{"formula": "In3Mg", "sg": "Pm-3m", "xc": "DFT-r2SCAN", "min. optical phonon freq. at Γ (imag. as negative) [cm^-1]": 61.29}
{"formula": "CeOS", "sg": "F-43m", "xc": "MACE-MPA-0 (machine-learned potential)", "min. optical phonon freq. at Γ (imag. as negative) [cm^-1]": -86.97}
{"formula": "AgAs2Sn2", "sg": "R-3m", "xc": "PET-MAD-S 1.6 (machine-learned potential)", "min. optical phonon freq. at Γ (imag. as negative) [cm^-1]": 47.69}
{"formula": "GeNbO8Zr2", "sg": "P-4m2", "xc": "MACE-MPA-0 (machine-learned potential)", "min. optical phonon freq. at Γ (imag. as negative) [cm^-1]": -66.41}
{"formula": "AlBiO3", "sg": "R32", "xc": "DFT-r2SCAN", "min. optical phonon freq. at Γ (imag. as negative) [cm^-1]": 70.78}
{"formula": "AlGeNa", "sg": "F-43m", "xc": "MACE-MPA-0 (machine-learned potential)", "min. optical phonon freq. at Γ (imag. as negative) [cm^-1]": 229.6}
{"formula": "IrCoNiPdSi8", "sg": "R3m", "xc": "PET-OMat-S (machine-learned potential)", "min. optical phonon freq. at Γ (imag. as negative) [cm^-1]": 52.08}
{"formula": "α-gallium(III) nitride", "case": "+1% [11-20] uniaxial strain", "xc": "DFT-PBEsol", "min. optical phonon freq. at Γ (imag. as negative) [cm^-1]": 136.1, "average electronic part of the relative permittivity": 5.928, "directionally averaged long-wavelength refractive index": 2.435, "measured": "unstrained GaN (P63mc): electronic permittivity = 5.35; unstrained GaN (wurtzite, P63mc): refractive index = 2.4 (at 555 nm, 300 K)"}
{"formula": "Ga4Mg3N8Zn3", "sg": "C2", "xc": "PET-OMat-S (machine-learned potential)", "min. optical phonon freq. at Γ (imag. as negative) [cm^-1]": 44.07}
{"formula": "niobium monohydride", "sg": "I4/mmm", "xc": "DFT-PBEsol", "min. optical phonon freq. at Γ (imag. as negative) [cm^-1]": -327.4}
{"formula": "GeSi2", "sg": "P-3m1", "case": "+1% biaxial strain in the (0001) plane", "xc": "DFT-r2SCAN", "min. optical phonon freq. at Γ (imag. as negative) [cm^-1]": 78.08}
{"formula": "RuSiV", "sg": "P-62m", "xc": "PET-OMat-S (machine-learned potential)", "min. optical phonon freq. at Γ (imag. as negative) [cm^-1]": 47.44}
{"formula": "BiNa6Sb", "sg": "P-6m2", "case": "+1% [0001] uniaxial strain", "xc": "DFT (LDA)", "min. optical phonon freq. at Γ (imag. as negative) [cm^-1]": 39.96}
{"formula": "indium orthovanadate", "sg": "I41/a", "case": "fixed YVO4 cell", "xc": "DFT-PBEsol", "min. optical phonon freq. at Γ (imag. as negative) [cm^-1]": 105.0, "average electronic part of the relative permittivity": 6.018, "directionally averaged long-wavelength refractive index": 2.453}
{"formula": "hafnium germanate", "sg": "Cmmm", "case": "(001) biaxial strain, ε = +1.5%", "xc": "SevenNet-l3i5 (machine-learned potential)", "min. optical phonon freq. at Γ (imag. as negative) [cm^-1]": 137.4}
{"formula": "Pt2Si2Th", "sg": "I4/mmm", "case": "(100) biaxial strain, ε = -1.2%", "xc": "DFT-PBEsol", "min. optical phonon freq. at Γ (imag. as negative) [cm^-1]": 50.88}
{"formula": "Ni8Pd3Pt", "sg": "C2/m", "xc": "MACE-MPA-0 (machine-learned potential)", "min. optical phonon freq. at Γ (imag. as negative) [cm^-1]": 75.74}
{"formula": "rocksalt lutetium monobismuthide", "sg": "Fm-3m", "case": "-0.8% [111] uniaxial strain", "xc": "DFT-PBEsol", "min. optical phonon freq. at Γ (imag. as negative) [cm^-1]": 119.9}
{"formula": "Cd4HgS6Zn", "sg": "Cm", "xc": "SevenNet-0 (machine-learned potential)", "min. optical phonon freq. at Γ (imag. as negative) [cm^-1]": 28.67}
{"formula": "Ba3CaCl8", "sg": "Pm-3m", "xc": "DFT-PBE", "min. optical phonon freq. at Γ (imag. as negative) [cm^-1]": -43.17, "average electronic part of the relative permittivity": 2.938, "directionally averaged long-wavelength refractive index": 1.714, "birefringence Δn (ne − no)": 0.000}
{"formula": "Mg2SSe", "sg": "P-4m2", "case": "+1.6% strain along the [001] axis, no transverse cell relaxation", "xc": "DFT-PBEsol", "min. optical phonon freq. at Γ (imag. as negative) [cm^-1]": 97.92, "average electronic part of the relative permittivity": 4.436, "directionally averaged long-wavelength refractive index": 2.106, "birefringence Δn (ne − no)": 0.002}
{"formula": "hexagonal tungsten monocarbide", "sg": "P-6m2", "case": "(0001) biaxial strain, ε = -1.5%", "xc": "DFT-PBEsol", "min. optical phonon freq. at Γ (imag. as negative) [cm^-1]": 604.8}
{"formula": "CuAu-I-type AsGa2Sb", "case": "(001) biaxial strain, ε = +2%", "xc": "DFT-PBEsol", "min. optical phonon freq. at Γ (imag. as negative) [cm^-1]": 59.85}
{"formula": "ZnGeI6", "case": "sheet", "xc": "DFT-PBE", "min. optical phonon freq. at Γ (imag. as negative) [cm^-1]": 31.36}
{"formula": "zincblende GeSi", "case": "+1.6% (110) biaxial strain, out-of-plane dimension fixed", "xc": "DFT-PBE", "min. optical phonon freq. at Γ (imag. as negative) [cm^-1]": 381.9}
{"formula": "GaAlP2", "sg": "R3m", "case": "-3% biaxial strain in the (0001) plane", "xc": "DFT-PBE", "min. optical phonon freq. at Γ (imag. as negative) [cm^-1]": 80.47}
{"formula": "InGaN2", "sg": "P-4m2", "case": "-2% biaxial strain in the (001) plane", "xc": "SevenNet-0 (machine-learned potential)", "min. optical phonon freq. at Γ (imag. as negative) [cm^-1]": 138.6}
{"formula": "AgBa2Sb", "sg": "Fm-3m", "case": "(110) biaxial strain, ε = +1%", "xc": "PBE+D3(BJ)", "min. optical phonon freq. at Γ (imag. as negative) [cm^-1]": 56.71}
{"formula": "Cs2F6LaLi", "sg": "Fm-3m", "xc": "DFT-r2SCAN", "min. optical phonon freq. at Γ (imag. as negative) [cm^-1]": 73.72}
{"formula": "NbO6SbSr2", "sg": "Pmm2", "xc": "MACE-MPA-0 (machine-learned potential)", "remark": "doubtful: it relaxed to a cell whose proportions differ from the given one's by over 8%", "min. optical phonon freq. at Γ (imag. as negative) [cm^-1]": -110.5}
{"formula": "Y3TlZnP4", "sg": "P-43m", "xc": "DFT-PBE", "min. optical phonon freq. at Γ (imag. as negative) [cm^-1]": 50.86, "average electronic part of the relative permittivity": 8.436}
{"formula": "GaInSSe", "sg": "P-6m2", "case": "(0001) biaxial strain, ε = +0.75%", "xc": "PBE+D3(BJ)", "min. optical phonon freq. at Γ (imag. as negative) [cm^-1]": 20.26}